Calculated properties

[WC] NaLi2AcSb2 (space group P-3m1): hole mass (harmonic mean over directions) = 0.268 m_e
[PET-OMat-S (machine-learned potential)] TiV4Mo (space group F-43m): bulk modulus = 172 GPa
[PET-OMat-S (machine-learned potential)] NiPdGe2 (space group P21/m): shear modulus (Hill average) = 38.29 GPa, Young's modulus (Hill average) = 104.0 GPa, Poisson's ratio (Hill average) = 0.358, longitudinal speed of sound in a polycrystal = 4.452 km/s, transverse speed of sound in a polycrystal = 2.092 km/s, elastic Debye temperature = 286.0 K
[DFT-r2SCAN] Ba5As2OTe (space group P4/mmm): formation energy = -1.80 eV/atom
[r2SCAN-L] Sr2SnGeO6 (space group C2/m): mean electron effective mass = 0.31 m_e
[DFT-r2SCAN] BaCa3O4 (space group Pm-3m): formation energy = -2.96 eV/atom
[DFT-r2SCAN] BeMg2SeTe2 (space group Imm2): mean electron effective mass = 0.41 m_e
[DFT-PBEsol] Ca2SnTe3 (space group P-3m1) (remark: without LO-TO splitting): highest zone-center phonon frequency = 214 cm-1